Simulation summary

[AMSET in r2SCAN with spin-orbit coupling] I2Pt (C2/m, #12), temperature: 300, carriers: electrons, doping: 19: S (AMSET, n_e = 10¹⁹ cm⁻³, T = 300 K) = -328 μV/K